DFT results

r2SCAN with HSE06's shift run on non-crystalline Al₀.₆₁Ba₀.₃₉ON₀.₂ (remark: a learned potential made the glass) finished: calculated Tauc gap = 4.126 eV, refractive index at 633 nm = 1.827
r2SCAN with HSE06's shift run on non-crystalline Si₀.₅₁B₀.₂₅Zr₀.₁₇Ca₀.₀₇O₁.₁₈N₀.₄₂ (remark: a learned potential made the glass) finished: calculated Tauc gap = 4.344 eV, refractive index at 633 nm = 1.764
r2SCAN with HSE06's shift run on amorphous Si73B27 oxynitride with 48% N (remark: a learned potential made the glass) finished: calculated Tauc gap = 5.447 eV, refractive index at 633 nm = 1.688
r2SCAN with HSE06's shift run on non-crystalline HfO₂-Al₂O₃ (molar ratio 68.4:31.6) (remark: a learned potential made the glass) finished: calculated Tauc gap = 5.873 eV, refractive index at 633 nm = 1.926